Computed values

The etch step (*Si)GeCl3 → *SiCl + GeCl2(g) (GeCl2 leaving) on H/Si(111) at a coverage of one H on every top-layer Si atom (simulation box with 1.15 nm² in-plane area) was studied in HSE06-D3(BJ)//r²SCAN+rVV10 (remark: its k-points omit Γ, so the gap may be too wide), where its E_LUMO of the reacted slab (E_vac = 0, any gas product removed) equals -3.65 eV.
Within HSE06-D3(BJ)//r²SCAN+rVV10, the reaction O-H* + AlMe2(OiPr) → O-AlMe2* + iPrOH (first ligand exchange) on α-cristobalite SiO2(101) slab with 4.9 single Si–OH groups per square nanometer of surface (simulation box cross-sectional area: 1.63 nm2) is found to have an E_LUMO − E_vac of the slab after reaction, with any gaseous byproduct removed of -1.48 eV.